DFT results

RbTaCl6 [C2/c]
functional: HSE06 hybrid DFT
computed minimum direct band gap: 3.95 eV
computed band gap in the presence of spin-orbit coupling: 3.87 eV
computed smallest direct gap including spin–orbit coupling (SOC): 3.89 eV

hexagonal LaAl3Si2 [P6/mmm]
functional: r2SCAN meta-GGA
unscreened Drude plasma energy: 6.11 eV
minimum Drude plasma frequency over polarization directions: 5.15 eV
energy of the lowest-lying plasmon: 14.37 eV
plasmonic quality factor −ε1/ε2 at 633 nm: 0.25
fraction of incident sunlight absorbed by an opaque specimen: 31 %
T_lum (film thickness 10 nm): 15 %

Gd2UN4 [Pbam], 155Gd Mössbauer spectrum
functional: r2SCAN meta-GGA
Gd isomer shift relative to the SmPd3 source: 0.49 mm/s
eQV_zz(Gd): -5.14 mm/s
Vzz at the Gd nucleus: -11.7 ×10²¹ V/m²
Gd quadrupolar asymmetry parameter ηQ: 0.05

monoclinic Cs3Tb2YTe6 [C2/m]
functional: HSE06 hybrid DFT
remark: 4f levels left out
computed Eg: 1.90 eV